{"compound": "CoInCl6", "space_group": "C2", "method": "r2SCAN+U+rVV10 shifted to the HSE06 gap", "onset of direct absorption at 1 per μm [eV]": 3.66, "calculated onset above band gap [eV]": 0.21, "onset of direct absorption at 10 per μm [eV]": 3.77, "direct absorption at 589 nm [per μm]": 0.00, "efficiency of an ideal solar cell 0.5 μm thick by direct absorption [%]": 0.7}
{"compound": "CaMgS₂", "space_group": "P4/mmm", "method": "r2SCAN shifted to the HSE06 gap", "onset of direct absorption at 1 per μm [eV]": 3.34, "calculated onset above band gap [eV]": 0.20, "onset of direct absorption at 10 per μm [eV]": 4.54, "direct absorption at 589 nm [per μm]": 0.00, "efficiency of an ideal solar cell 0.5 μm thick by direct absorption [%]": 1.8}
{"compound": "LiGaHfBr₆", "space_group": "P-31c", "method": "r2SCAN+rVV10 shifted to the HSE06 gap", "onset of direct absorption at 1 per μm [eV]": 3.19, "calculated onset above band gap [eV]": 0.40, "onset of direct absorption at 10 per μm [eV]": 3.35, "direct absorption at 589 nm [per μm]": 0.00, "efficiency of an ideal solar cell 0.5 μm thick by direct absorption [%]": 2.6}
{"compound": "CH₆N₂", "space_group": "P2₁/c", "method": "r2SCAN+rVV10 shifted to the HSE06 gap", "onset of direct absorption at 1 per μm [eV]": 6.52, "calculated onset above band gap [eV]": 1.12, "onset of direct absorption at 10 per μm [eV]": 7.30, "direct absorption at 589 nm [per μm]": 0.00, "efficiency of an ideal solar cell 0.5 μm thick by direct absorption [%]": 0.0}
{"compound": "RaPbZrTiO₆", "space_group": "P4mm", "method": "r2SCAN shifted to the HSE06 gap", "onset of direct absorption at 1 per μm [eV]": 4.22, "calculated onset above band gap [eV]": 1.16, "onset of direct absorption at 10 per μm [eV]": 4.94, "direct absorption at 589 nm [per μm]": 0.00, "efficiency of an ideal solar cell 0.5 μm thick by direct absorption [%]": 0.0}
{"compound": "C16H21AlClN", "space_group": "P-1", "method": "r2SCAN+rVV10 shifted to the HSE06 gap", "onset of direct absorption at 1 per μm [eV]": 5.25, "calculated onset above band gap [eV]": 0.13, "onset of direct absorption at 10 per μm [eV]": 5.30, "direct absorption at 589 nm [per μm]": 0.00, "efficiency of an ideal solar cell 0.5 μm thick by direct absorption [%]": 0.0}
{"compound": "tapiolite-(Mn) (manganese(II) tantalate)", "method": "r2SCAN+U shifted to the HSE06 gap", "onset of direct absorption at 1 per μm [eV]": 3.46, "calculated onset above band gap [eV]": 0.24, "onset of direct absorption at 10 per μm [eV]": 3.82, "direct absorption at 589 nm [per μm]": 0.00, "efficiency of an ideal solar cell 0.5 μm thick by direct absorption [%]": 1.4}
{"compound": "M'-yttrium orthotantalate", "space_group": "P2/c", "method": "r2SCAN shifted to the HSE06 gap", "onset of direct absorption at 1 per μm [eV]": 6.13, "calculated onset above band gap [eV]": 0.42, "onset of direct absorption at 10 per μm [eV]": 6.35, "direct absorption at 589 nm [per μm]": 0.00, "efficiency of an ideal solar cell 0.5 μm thick by direct absorption [%]": 0.0}
{"compound": "GdMnSbO6", "space_group": "P312", "method": "r2SCAN+U shifted to the HSE06 gap", "onset of direct absorption at 1 per μm [eV]": 4.35, "calculated onset above band gap [eV]": 0.17, "onset of direct absorption at 10 per μm [eV]": 4.46, "direct absorption at 589 nm [per μm]": 0.00, "efficiency of an ideal solar cell 0.5 μm thick by direct absorption [%]": 0.0}
{"compound": "BaIn₂Si₃O₁₀", "space_group": "P2₁/m", "method": "r2SCAN shifted to the HSE06 gap", "onset of direct absorption at 1 per μm [eV]": 5.29, "calculated onset above band gap [eV]": 0.38, "onset of direct absorption at 10 per μm [eV]": 6.30, "direct absorption at 589 nm [per μm]": 0.00, "efficiency of an ideal solar cell 0.5 μm thick by direct absorption [%]": 0.0}
{"compound": "RaZn₂Si₂O₇", "space_group": "Cmcm", "method": "r2SCAN shifted to the HSE06 gap", "onset of direct absorption at 1 per μm [eV]": 5.78, "calculated onset above band gap [eV]": 0.79, "onset of direct absorption at 10 per μm [eV]": 6.66, "direct absorption at 589 nm [per μm]": 0.00, "efficiency of an ideal solar cell 0.5 μm thick by direct absorption [%]": 0.0}
{"compound": "ZrMoO₄", "space_group": "I4₁/amd", "method": "r2SCAN+U shifted to the HSE06 gap", "onset of direct absorption at 1 per μm [eV]": 3.56, "calculated onset above band gap [eV]": 0.54, "onset of direct absorption at 10 per μm [eV]": 4.39, "direct absorption at 589 nm [per μm]": 0.00, "efficiency of an ideal solar cell 0.5 μm thick by direct absorption [%]": 0.8}
{"compound": "C₆H₁₈N₄O₆", "space_group": "P2₁/c", "method": "r2SCAN+rVV10 shifted to the HSE06 gap", "onset of direct absorption at 1 per μm [eV]": 5.82, "calculated onset above band gap [eV]": 0.16, "onset of direct absorption at 10 per μm [eV]": 6.83, "direct absorption at 589 nm [per μm]": 0.00, "efficiency of an ideal solar cell 0.5 μm thick by direct absorption [%]": 0.0}
{"compound": "LiMgCoF6", "space_group": "P42nm", "method": "r2SCAN+U shifted to the HSE06 gap", "onset of direct absorption at 1 per μm [eV]": 4.30, "calculated onset above band gap [eV]": 0.01, "onset of direct absorption at 10 per μm [eV]": 5.05, "direct absorption at 589 nm [per μm]": 0.00, "efficiency of an ideal solar cell 0.5 μm thick by direct absorption [%]": 0.0}
{"compound": "Cs₃PmAc₂Se₆", "space_group": "C2/m", "method": "r2SCAN+rVV10 shifted to the HSE06 gap", "remark": "4f levels left out", "onset of direct absorption at 1 per μm [eV]": 3.26, "calculated onset above band gap [eV]": 0.27, "onset of direct absorption at 10 per μm [eV]": 3.43, "direct absorption at 589 nm [per μm]": 0.00, "efficiency of an ideal solar cell 0.5 μm thick by direct absorption [%]": 2.3}
{"compound": "Na2Fe(AsO4)(CO3)", "space_group": "P21/m", "method": "r2SCAN+U shifted to the HSE06 gap", "onset of direct absorption at 1 per μm [eV]": 3.99, "calculated onset above band gap [eV]": 0.48, "onset of direct absorption at 10 per μm [eV]": 4.68, "direct absorption at 589 nm [per μm]": 0.00, "efficiency of an ideal solar cell 0.5 μm thick by direct absorption [%]": 0.2}